With revPBE0, we obtain for ZnAl2SnN4 (I-4) (on the lattice of ZnGa2SnN4) a calculated E<sub>gap</sub> of 3.46 eV.

Calculations on Cs2TlInCl4 (P2/m) with DFT (PBEsol) yield a m<sub>e</sub>* of 0.47 m_0.

With r2SCAN meta-GGA, we obtain for cubic HfPtNiZn (No. 216) ((111) in-plane biaxial strain of +1%) (remark: without LO-TO splitting) a highest phonon wavenumber at q = 0 (without LO–TO splitting) of 175 cm-1.

Calculations on Mg5ZnS2Te4 (P3m1) (-1.2% biaxial strain in the (0001) plane) with PET-MAD-S 1.6 (machine-learned potential) yield an average volume per atom of 28.4 A^3/atom.

Calculations on trigonal TaWMo<sub>2</sub>C<sub>4</sub> (No. 156) with r2SCAN meta-GGA yield an average volume per atom of 10.6 A^3/atom.

Calculations on triclinic AgTlSnCl<sub>5</sub>F (No. 1) with DFT (PBEsol) yield a compression modulus of 12 GPa.

Calculations on monoclinic GaAl<sub>3</sub>N<sub>2</sub>P<sub>2</sub> (No. 6) (uniaxial strain ∥ [001]: +3%) with PBEsol on HSE06 bands+SOC yield an isotropic average of the electron mobility at room temperature of 862.2 cm² V⁻¹ s⁻¹, a longitudinal electron mobility (parallel to stress, 300 K) of 851.4 cm² V⁻¹ s⁻¹, a mean electron mobility transverse to the applied stress at room temperature of 867.6 cm² V⁻¹ s⁻¹, a 300 K hole mobility μ<sub>p</sub>, avg. over crystal directions of 131.5 cm² V⁻¹ s⁻¹, a 300 K mobility of holes in the loading direction of 13.23 cm² V⁻¹ s⁻¹ and an average hole mobility perpendicular to the stress at room temperature of 190.6 cm² V⁻¹ s⁻¹.

With DFT (PBEsol), we obtain for orthorhombic MgSe (No. 59) a minimum optical phonon frequency ω<sub>min</sub> at the Γ point (imaginary modes negative) of 35.49 cm-1, a mean κ<sub>lat</sub> (T = 300 K) of 4.216 W m⁻¹ K⁻¹ and an isotropic average of the lattice thermal conductivity tensor at room temperature in the absence of isotopic disorder of 4.337 W m⁻¹ K⁻¹.

With DFT (PBEsol), we obtain for tetragonal ScAu<sub>2</sub>Zn (No. 123) an electron-phonon resistivity at 300 K of 17.1 μΩ-cm.

Calculations on Ga2AlN2As (P3m1) (at 4 GPa) with HSE06 hybrid DFT yield a calculated E<sub>gap</sub> of 0.00 eV.

With DFT (PBEsol), we obtain for orthorhombic Cu<sub>2</sub>CdTiS<sub>2</sub>Se<sub>2</sub> (No. 42) an average volume per atom of 21.0 A^3/atom.

Calculations on tetragonal FePtCoNi<sub>5</sub> (No. 123) with PBEsol+DMFT yield a calculated E<sub>gap</sub> of 0.00 eV.

With HISS, we obtain for rhombohedral Li<sub>2</sub>PbGeCl<sub>6</sub> (No. 146) a calculated min. direct gap of 5.311 eV, a hole eff. mass (directional harmonic avg.) of 3.063 m_0, a Hill shear modulus of 6.48 GPa, a modulus of elasticity (Hill average) of 16.72 GPa, a C<sub>11</sub> of 28.17 GPa and a C<sub>12</sub> of 13.90 GPa.

With MACE-MPA-0 (machine-learned potential), we obtain for tetragonal Pd<sub>3</sub>CuSn<sub>2</sub> (No. 123) a minimum optical phonon frequency ω<sub>min</sub> at the Γ point (imaginary modes negative) of 49.92 cm-1.

With HSE06 hybrid DFT, we obtain for hexagonal VSi<sub>2</sub> (No. 180) (in the unit cell of HfSi<sub>2</sub>) (remark: without LO-TO splitting) a highest phonon wavenumber at q = 0 (without LO–TO splitting) of 290 cm-1.

Calculations on tetragonal Zr<sub>5</sub>Ru<sub>3</sub> (No. 123) (uniaxial strain ∥ [110]: -0.75%) with DFT (PBEsol) (remark: without LO-TO splitting) yield a highest phonon wavenumber at q = 0 (without LO–TO splitting) of 247 cm-1.